| formula | space group | theory | remark | Pugh ratio (K/G) | longitudinal wave velocity [km s⁻¹] | transverse elastic wave velocity v_t [km s⁻¹] | average elastic wave velocity v_m [km s⁻¹] | Debye temperature T_D [K] | minimum lattice thermal conductivity [W m⁻¹ K⁻¹] |
|---|---|---|---|---|---|---|---|---|---|
| CaYZn10 intermetallic | Pmmm | r2SCAN meta-GGA | metallic, and in good metals electrons carry most of the heat | 1.52 | 4.88 | 2.89 | 3.20 | 372 | 0.90 |